Calculated properties

Within SevenNet-l3i5 (machine-learned potential), SnPbSi (P3m1) (remark: doubtful: it relaxed to a cell whose proportions differ from the given one's by over 8%) is found to have an incompressibility of 39 GPa. Within N12, tetragonal Al2CuAsS2 (I-4m2) is found to have an electron effective mass m* of 0.34 m₀. hexagonal YSeH (P63/mmc) was studied in r²SCAN, where its average volume per atom equals 16.7 Å3/atom. Within MACE-MPA-0+D3(BJ) (machine-learned potential), pseudocubic Si3P4 (P-43m) is found to have a wavenumber of the lowest-lying optical phonon at the Brillouin zone centre (negative if imaginary) of 115.6 cm⁻¹. Within optB88-vdW, trigonal Sn2Ge7Si3 (P3m1) is found to have a formation energy per atom of 0.09 eV atom⁻¹. orthorhombic ZnMg2S2Te (Cmc21) was studied in GGA-PBEsol, where its direction-averaged optical dielectric constant equals 5.480 and its mean long-wavelength refractive index equals 2.341. tetragonal PbAlMn2 (I4mm) was studied in r2SCAN+rVV10 (remark: doubtful: it includes the strain energy of another functional's geometry), where its formation energy per atom equals 0.38 eV atom⁻¹. orthorhombic ScSeCl (Pmmn) was studied in LDA (remark: without LO-TO splitting), where its highest phonon wavenumber at q = 0 (without LO–TO splitting) equals 324 cm⁻¹. Within r²SCAN, rhombohedral Mo2Ti3 (R-3m) ((0001) biaxial strain, ε = -1%) is found to have a wavenumber of the lowest-lying optical phonon at the Brillouin zone centre (negative if imaginary) of 148.5 cm⁻¹. Within r2SCANh, tetragonal ScSr2O3Cl (P4/nmm) (under uniaxial strain of -1.5% in the [110] direction) is found to have a calculated direct band gap of 5.619 eV. Within TM, hexagonal KBC (P63/mmc) (remark: doubtful: the gap is so narrow that the bands may be crossed or inverted) is found to have a calculated Eg of 0.12 eV. tetragonal Ga2AlGe (P4/mmm) was studied in PBEsol+D3(BJ), where its formation energy per atom equals 0.05 eV atom⁻¹.